First-principles data

When Au3CuSi2Te8Zn2 [P-4, #81] is calculated with r²SCAN, the G is 22 GPa and the Young's modulus of elasticity is 59 GPa.
When C3Ti4 [R-3m, #166] is calculated with PBEsol, the G is 75 GPa and the Young's modulus of elasticity is 199 GPa.
When NbNiOs [Pnma, #62] is calculated with r²SCAN, the G is 101 GPa and the Young's modulus of elasticity is 267 GPa.
We ran r²SCAN on Au3BiCaHg [R3m, #160] and found that its G is 21 GPa and its Young's modulus of elasticity is 57 GPa.
When B6HfTi2 [C2/m, #12] is calculated with r2SCAN+rVV10, the G is 260 GPa and the Young's modulus of elasticity is 585 GPa.
When SiC3 [F-43m] is calculated with r²SCAN, the G is 43 GPa and the Young's modulus of elasticity is 118 GPa.
When B4Ba3Be4O21Si4 [P21, #4] is calculated with r²SCAN, the G is 87 GPa and the Young's modulus of elasticity is 208 GPa.
We ran r²SCAN on C2MoV [P63/mmc, #194] and found that its G is 191 GPa and its Young's modulus of elasticity is 480 GPa.
When ScSi3Te6 [R3] is calculated with r2SCAN+D4, the G is 16 GPa and the Young's modulus of elasticity is 39 GPa.
When HfO8SrV2 [P-1, #2] is calculated with r2SCAN+U, the G is 49 GPa and the Young's modulus of elasticity is 128 GPa.
When Mo3N14W4Zn4 [P-6m2, #187] is calculated with r²SCAN, the G is 145 GPa and the Young's modulus of elasticity is 375 GPa.
We ran r2SCAN+rVV10 on CuZn2 [P-3m1, #164] and found that its G is 36 GPa and its Young's modulus of elasticity is 99 GPa.